{"compound": "hydroxylated m-HfO2(-111) (2.3 terminal + 2.3 bridging OH nm⁻²)", "system": "recoil ejection of OH from the surface, COM kick to OH along the outward normal, E_recoil = 8.009 eV, 2 O-Hf bonds to slab, group's O at depth 1.22 Å from topmost atom, A_cell = 1.31 nm², T = 0 K, one run", "method": "r2SCAN molecular dynamics", "gain in potential energy (at 64.92 fs) [eV]": 6.32}